DFT results

At the r2SCAN+rVV10 with HSE06 band edges level, Fd-3m MgIn2S4(100) on R-3m RbNdSe2(0001) (remark: 4f levels left out) shows a valence band lineup (MgIn2S4 measured from RbNdSe2) of -1.97 eV and a conduction band lineup (MgIn2S4 measured from RbNdSe2) of -1.76 eV.
According to r2SCAN+rVV10, L12 HfIr3(100)/β-Lu2Si2O7(110) (remark: this method failed a lab check: work of separation) has an ideal work of separation (W_sep) of 1.64 J/m^2.
According to r2SCAN+rVV10, tetragonal NbPd3(112)/orthorhombic KO(111) (remark: this method failed a lab check: work of separation) has an ideal work of separation (W_sep) of 0.549 J/m^2.
According to r2SCAN+rVV10 with HSE06 band edges, the cubic InP(110)/hexagonal MoSe2(0001) heterointerface has a valence band lineup (InP measured from MoSe2) of -0.121 eV and a conduction band lineup (InP measured from MoSe2) of -0.141 eV.
At the DFT (r2SCAN) level, ZnMg2O3 [P-3m1] shows an E_f of -2.5 eV atom⁻¹.
According to r2SCAN+rVV10, CsCl-type LiTl(111)/rhombohedral Bi2Te2S(0001) (remark: this method failed a lab check: work of separation) has an ideal work of separation (W_sep) of 0.580 J/m^2.
At the r2SCAN+rVV10 with HSE06 band edges level, Pnna BiNbO4(010) on Pcca BiGaO3(010), fit 2 shows a valence band lineup (BiNbO4 measured from BiGaO3) of -0.391 eV and a conduction band lineup (BiNbO4 measured from BiGaO3) of 0.809 eV.
According to r2SCAN+rVV10 with HSE06 band edges, the cubic NbRuSb(100)/tetragonal LaOF(001) heterointerface has a valence band lineup (NbRuSb measured from LaOF) of 3.19 eV and a conduction band lineup (NbRuSb measured from LaOF) of -2.21 eV.
At the a dielectric-dependent hybrid + spin-orbit coupling level, the SrZrO3/SrZr0.75Sn0.25O3 heterojunction on a (001) KTaO3 substrate (remark: this method failed a lab check: barrier for electrons) shows a conduction band lineup (SrZr0.75Sn0.25O3 measured from SrZrO3) of 0.455 eV.
At the a dielectric-dependent hybrid + spin-orbit coupling level, the β-Al1.25In0.25Ga0.5O3/β-(Al0.625Ga0.375)2O3 heterojunction on a (−201) β-(Al0.625Ga0.375)2O3 substrate shows a conduction band lineup (β-(Al0.625Ga0.375)2O3 measured from β-Al1.25In0.25Ga0.5O3) of 0.324 eV, a calculated energy gap of β-Al1.25In0.25Ga0.5O3 of 6.08 eV and a calculated energy gap of β-(Al0.625Ga0.375)2O3 of 6.70 eV.
At the r2SCAN+rVV10 level, fcc Pd(100)/cubic ScS(100) shows an ideal work of separation (W_sep) of 2.82 J/m^2, a shortest interfacial contact distance of 2.33 Å and a contact potential difference Φ(Pd) − Φ(ScS) of 2.47 eV.
According to r2SCAN+rVV10, Fm-3m Pt(111) on Aea2 Si2CN4(100) has a shortest interfacial contact distance of 2.03 Å and an interfacial dipole shift of 0.235 eV.
According to HSE06 + spin-orbit coupling, the SiGe (87.5% Ge)/Si heterojunction on a (110) Ge substrate has a conduction band lineup (Si measured from Si0.125Ge0.875) of -0.412 eV, a valence band lineup (Si0.125Ge0.875 measured from Si) of 0.490 eV, a calculated energy gap of Si0.125Ge0.875 of 0.767 eV and a calculated energy gap of Si of 0.845 eV.
At the DFT (r2SCAN) level, CuBa2O3 [Immm] shows a mass density of 6.27 g cm⁻³, an E_hull (compound itself excluded from the hull) of -25 meV atom⁻¹ and a cohesive energy per atom of 4.92 eV atom⁻¹.
At the DFT (r2SCAN) level, PtGe on CdS(0001) shows a specific interface energy γi of 0.892 J/m^2.
At the HSE06 + spin-orbit coupling level, the AlAs/InAlAs (31.25% In) heterojunction on a (001) Al0.6875Ga0.3125As substrate shows a conduction band lineup (In0.3125Al0.6875As measured from AlAs) of 0.0937 eV, a valence band lineup (AlAs measured from In0.3125Al0.6875As) of -0.311 eV, a calculated energy gap of AlAs of 1.99 eV and a calculated energy gap of In0.3125Al0.6875As of 1.77 eV.
According to r2SCAN+rVV10 with HSE06 band edges, hexagonal C(0001) on tetragonal Ba3In2O6(001) (remark: this method failed a lab check: a barrier's change between two metals on one substrate) has an electron barrier height of 1.40 eV and a hole barrier height of 0.720 eV.
In experiments on the interface of AlN with GaN (zincblende), the conduction band offset is 1.4 eV (in size, at Gamma point). According to HSE06 + spin-orbit coupling, GaN/AlN on Al0.75Ga0.25N(0001) has a conduction band lineup (AlN measured from GaN) of 1.40 eV, a calculated energy gap of GaN of 3.31 eV and a calculated energy gap of AlN of 5.50 eV.
At the r2SCAN+rVV10 level, Pnma MoGe2(101) on Fm-3m Ni(100) shows an ideal work of separation (W_sep) of 4.41 J/m^2, a shortest interfacial contact distance of 2.26 Å and a contact potential difference Φ(MoGe2) − Φ(Ni) of -0.366 eV.
At the HSE06 with r2SCAN's spin-orbit shift level, monolayer MoSeS stacked on monolayer PtSe2 shows a calculated energy gap of PtSe2 of 1.74 eV and a calculated energy gap of MoSeS of 1.94 eV.
At the r2SCAN+rVV10 level, orthorhombic AlInN2(100) [wurtzite (11-20)]/cubic SrF2(110) shows an ideal work of separation (W_sep) of 1.06 J/m^2, a shortest interfacial contact distance of 1.78 Å and an interfacial dipole shift of 2.62 eV.
At the HSE06 + spin-orbit coupling level, the InP/InAlP (75% In) heterojunction on a (001) In0.75Al0.25P substrate shows a conduction band lineup (In0.75Al0.25P measured from InP) of 0.346 eV, a valence band lineup (InP measured from In0.75Al0.25P) of 0.207 eV, a calculated energy gap of InP of 1.41 eV and a calculated energy gap of In0.75Al0.25P of 1.96 eV.
At the DFT (r2SCAN) level, Pd2PrAs2 [I4/mmm] shows a weight gain in the first step of magnesium uptake of 2.4 %.
At the r2SCAN+rVV10 level, I41/amd Mo2N(101) on Fm-3m SnTe(110) (remark: this method failed a lab check: work of separation) shows an ideal work of separation (W_sep) of 2.79 J/m^2.